| compound | case | theory | remark | result |
|---|---|---|---|---|
| amorphous In-Ga mixed oxide with a molar In-to-Ga ratio of 1:2 | O atom (bonded to 1 In and 2 Ga at 1.87 to 2.17 Å), defect-free quenched configuration #8 | r²SCAN | such values missed their lab check; a learned potential made the glass | C_Q(¹⁷O) 3.65 MHz; η (EFG) 0.40 |
| amorphous In-Ga-Zn oxide (In:Ga:Zn = 3:1:2) | O atom (bonded to 4 In; 3.10 Å from the defect) at an O vacancy with one H 3.3 Å away (charge -1; as H on metal; the missing O was bonded to 3 In and 1 Zn; the metals nearest to the vacant site are In at 1.7 Å, In at 2.1 Å, In at 2.5 Å, In at 2.7 Å and Zn at 3.7 Å) | HSE06 on r2SCAN geometries | such values missed their lab check; a learned potential made the glass; it may ionize in a larger cell; metals trap two of the electrons, and in HSE06 such forms are almost never as stable as charge +1 | C_Q(¹⁷O) -1.61 MHz |
| amorphous phase of In-Ga-Zn-O with 1:2:1 cation stoichiometry | O atom (bonded to 2 In and 2 Zn at 2.00 to 2.26 Å), defect-free quenched configuration #7 | HSE06 on r2SCAN geometries | such values missed their lab check; a learned potential made the glass | C_Q(¹⁷O) -2.56 MHz |
| amorphous Ga-Zn mixed oxide with a molar Ga-to-Zn ratio of 1:5 | O atom (bonded to 1 Ga and 2 Zn; to 1 Ga and 3 Zn without the defect; 3.72 Å from the defect) at interstitial H (charge +1; as a hydroxyl; nearest metals Zn at 2.3 Å, Zn at 2.3 Å, Zn at 2.4 Å, Zn at 2.6 Å and Zn at 2.9 Å) | r²SCAN | such values missed their lab check; a learned potential made the glass | C_Q(¹⁷O) 4.29 MHz; η (EFG) 0.52 |
| amorphous In-Zn mixed oxide with a molar In-to-Zn ratio of 2:1 | O atom (of a hydroxyl; neighbours Zn at 2.03 Å (which has 4 O), In at 2.17 Å (6 O), In at 2.40 Å (6 O); H at 1.000 Å; 1.0 Å from the defect) at two interstitial H from a split H2 (charge 0; as one H on metal and a hydroxyl; the metals nearest to either H are Zn at 1.6 Å, Zn at 2.4 Å, In at 2.5 Å, Zn at 2.6 Å and In at 2.7 Å) | r²SCAN | such values missed their lab check; a learned potential made the glass | C_Q(¹⁷O) -4.10 MHz; η (EFG) 0.72 |
| amorphous In-Zn mixed oxide with a molar In-to-Zn ratio of 1:2 | O atom (bonded to 2 In and 2 Zn; 3.51 Å from the defect) at an O vacancy holding one H (charge -1; as H on metal; the missing O was bonded to 5 Zn; nearest metals Zn at 1.8 Å, Zn at 1.9 Å, Zn at 2.1 Å, Zn at 2.2 Å and Zn at 2.3 Å) | r²SCAN | such values missed their lab check; a learned potential made the glass; it may ionize in a larger cell; metals trap two of the electrons, and in HSE06 such forms are almost never as stable as charge +1 | C_Q(¹⁷O) -3.51 MHz; η (EFG) 0.39 |
| amorphous In-Ga-Zn oxide (In:Ga:Zn = 3:1:1) | O atom (bonded to 1 In and 2 Ga; 3.04 Å from the defect) at an O vacancy holding two H (charge 0; as two H on metals; the missing O was bonded to 1 In and 2 Ga; nearest metals Ga at 2.0 Å, Ga at 2.2 Å, In at 2.7 Å, In at 3.4 Å and In at 3.6 Å) | LAK on r2SCAN geometries | such values missed their lab check; a learned potential made the glass | C_Q(¹⁷O) 5.20 MHz |
| amorphous In-Zn oxide (In:Zn = 5:1) | O atom (bonded to 3 In and 1 Zn; 3.28 Å from the defect) at interstitial H (charge -1; as a hydroxyl; nearest metals Zn at 2.3 Å, Zn at 2.6 Å, In at 2.7 Å, In at 2.7 Å and In at 3.0 Å) | LAK on r2SCAN geometries | such values missed their lab check; a learned potential made the glass; it may ionize in a larger cell; metals trap two of the electrons, and in HSE06 such forms are almost never as stable as charge +1; includes a lasting rearrangement of the glass; the sign means little, as η is near 1 | C_Q(¹⁷O) -1.12 MHz |
| amorphous phase of In-Ga-Zn-O with 1:4:1 cation stoichiometry | O atom (bonded to 1 In, 1 Ga and 1 Zn; 2.90 Å from the defect) at interstitial H (charge -1; as H on metal; nearest metals Ga at 1.7 Å, Zn at 1.9 Å, Ga at 2.5 Å, Ga at 2.6 Å and Ga at 3.2 Å) | r²SCAN | such values missed their lab check; a learned potential made the glass; usually not the lowest form at this charge | C_Q(¹⁷O) 4.22 MHz; η (EFG) 0.86 |
| amorphous phase of In-Ga-Zn-O with 1:3:2 cation stoichiometry | O atom (bonded to 3 Ga; 2.77 Å from the defect) at interstitial H (charge -1; as H on metal; nearest metals Ga at 1.8 Å, In at 1.9 Å, Ga at 3.1 Å, Ga at 3.3 Å and Ga at 3.3 Å) | HSE06 on r2SCAN geometries | such values missed their lab check; a learned potential made the glass; usually not the lowest form at this charge; includes a lasting rearrangement of the glass | C_Q(¹⁷O) 6.51 MHz |
| amorphous phase of In-Ga-Zn-O with 1:1:2 cation stoichiometry | O atom (bonded to 1 In, 1 Ga and 1 Zn at 1.82 to 2.06 Å), defect-free quenched configuration #7 | r²SCAN | such values missed their lab check; a learned potential made the glass | C_Q(¹⁷O) 5.00 MHz; η (EFG) 0.44 |
| amorphous Ga-Zn mixed oxide with a molar Ga-to-Zn ratio of 2:1 | O atom (bonded to 3 Ga; 3.27 Å from the defect) at interstitial H (charge +1; as a hydroxyl; nearest metals Ga at 2.4 Å, Zn at 2.5 Å, Zn at 2.6 Å, Ga at 2.7 Å and Ga at 3.0 Å) | HSE06 on r2SCAN geometries | such values missed their lab check; a learned potential made the glass; includes a lasting rearrangement of the glass | C_Q(¹⁷O) 5.84 MHz |
| amorphous In-Ga mixed oxide with a molar In-to-Ga ratio of 1:1 | O atom (bonded to 2 In and 1 Ga; 2.55 Å from the defect) at an O vacancy holding two H (charge 0; as two H on metals; the missing O was bonded to 2 In and 1 Ga; nearest metals Ga at 1.7 Å, In at 2.2 Å, In at 2.2 Å, In at 3.6 Å and Ga at 3.7 Å) | LAK on r2SCAN geometries | such values missed their lab check; a learned potential made the glass | C_Q(¹⁷O) 5.43 MHz |
| amorphous Ga-Zn mixed oxide with a molar Ga-to-Zn ratio of 5:1 | O atom (bonded to 3 Ga; 3.84 Å from the defect) at interstitial H (charge +1; as a hydroxyl; nearest metals Ga at 2.3 Å, Zn at 2.4 Å, Zn at 2.8 Å, Ga at 3.0 Å and Ga at 3.3 Å) | LAK on r2SCAN geometries | such values missed their lab check; a learned potential made the glass | C_Q(¹⁷O) 5.40 MHz |
| amorphous In-Ga mixed oxide with a molar In-to-Ga ratio of 2:1 | O atom (bonded to 3 In and 1 Ga at 1.96 to 2.41 Å), defect-free quenched configuration #7 | r²SCAN | such values missed their lab check; a learned potential made the glass | C_Q(¹⁷O) 1.97 MHz; η (EFG) 0.75 |
| amorphous phase of In-Ga-Zn-O with 5:1:6 cation stoichiometry | O atom (bonded to 3 In and 1 Zn; 3.26 Å from the defect) at interstitial H (charge -1; as a hydroxyl; nearest metals Zn at 2.4 Å, Zn at 2.4 Å, Zn at 2.4 Å, Ga at 2.6 Å and In at 2.7 Å) | LAK on r2SCAN geometries | such values missed their lab check; a learned potential made the glass; it may ionize in a larger cell; metals trap two of the electrons, and in HSE06 such forms are almost never as stable as charge +1; includes a lasting rearrangement of the glass | C_Q(¹⁷O) 2.84 MHz |
| amorphous In-Ga-Zn oxide (In:Ga:Zn = 1:3:6) | O atom (neighbours Zn at 1.90 Å (which has 4 O), Zn at 1.93 Å (3 O), Zn at 1.98 Å (2 O); 2.61 Å from the defect) at an O vacancy with one H 2.9 Å away (charge -1; as H on metal; the missing O was bonded to 1 Ga and 3 Zn; the metals nearest to the vacant site are Zn at 1.7 Å, Ga at 1.7 Å, Zn at 1.7 Å, Zn at 2.6 Å and Zn at 2.9 Å) | HSE06 on r2SCAN geometries | such values missed their lab check; a learned potential made the glass; metals trap two of the electrons, and in HSE06 such forms are almost never as stable as charge +1 | C_Q(¹⁷O) 2.55 MHz; η (EFG) 0.72 |
| amorphous phase of In-Ga-Zn-O with 1:1:4 cation stoichiometry | O atom (bonded to 1 Ga and 3 Zn at 1.84 to 2.48 Å), defect-free quenched configuration #6 | r²SCAN | such values missed their lab check; a learned potential made the glass; the sign means little, as η is near 1 | C_Q(¹⁷O) 3.35 MHz; η (EFG) 0.91 |
| amorphous Ga-Zn mixed oxide with a molar Ga-to-Zn ratio of 1:1 | O atom (bonded to 3 Ga and 1 Zn; to 2 Ga and 1 Zn without the defect; 2.95 Å from the defect) at interstitial H (charge -1; as a hydroxyl; nearest metals Zn at 2.2 Å, Zn at 2.4 Å, Ga at 2.5 Å, Ga at 3.0 Å and Ga at 3.0 Å) | r²SCAN | such values missed their lab check; a learned potential made the glass; metals trap two of the electrons; includes a lasting rearrangement of the glass | C_Q(¹⁷O) -3.03 MHz; η (EFG) 0.21 |
| amorphous Ga2O3 | O atom (bonded to 3 Ga; 2.57 Å from the defect) at interstitial H (charge +1; as a hydroxyl; nearest metals Ga at 2.5 Å, Ga at 2.5 Å, Ga at 2.6 Å, Ga at 2.8 Å and Ga at 2.8 Å) | LAK on r2SCAN geometries | such values missed their lab check; a learned potential made the glass | C_Q(¹⁷O) 5.63 MHz |
| amorphous phase of In-Ga-Zn-O with 3:2:1 cation stoichiometry | O atom (bonded to 3 In and 1 Ga; 3.60 Å from the defect) at interstitial H (charge -1; as H on metal; nearest metals Ga at 1.6 Å, Ga at 2.9 Å, In at 3.0 Å, Zn at 3.5 Å and Ga at 3.5 Å) | LAK on r2SCAN geometries | such values missed their lab check; a learned potential made the glass; usually not the lowest form at this charge | C_Q(¹⁷O) -1.28 MHz |
| amorphous phase of In-Ga-Zn-O with 4:1:1 cation stoichiometry | O atom (bonded to 1 In and 3 Zn; 3.92 Å from the defect) at interstitial H (charge +1; as a hydroxyl; nearest metals In at 2.7 Å, Zn at 2.7 Å, Zn at 2.8 Å, In at 2.8 Å and In at 2.9 Å) | HSE06 on r2SCAN geometries | such values missed their lab check; a learned potential made the glass | C_Q(¹⁷O) 3.67 MHz |
| amorphous phase of In-Ga-Zn-O with 2:1:2 cation stoichiometry | O atom (bonded to 1 In and 3 Zn at 1.95 to 2.23 Å), defect-free quenched configuration #5 | HSE06 on r2SCAN geometries | such values missed their lab check; a learned potential made the glass | C_Q(¹⁷O) 3.11 MHz |
| amorphous In-Zn mixed oxide with a molar In-to-Zn ratio of 1:1 | O atom (bonded to 4 In; 3.10 Å from the defect) at an O vacancy holding one H (charge -1; as H on metal; the missing O was bonded to 3 In; nearest metals In at 2.1 Å, In at 2.2 Å, In at 2.3 Å, Zn at 3.1 Å and Zn at 3.2 Å) | r²SCAN | such values missed their lab check; a learned potential made the glass; it may ionize in a larger cell; metals trap two of the electrons, and in HSE06 such forms are almost never as stable as charge +1 | C_Q(¹⁷O) -4.15 MHz; η (EFG) 0.79 |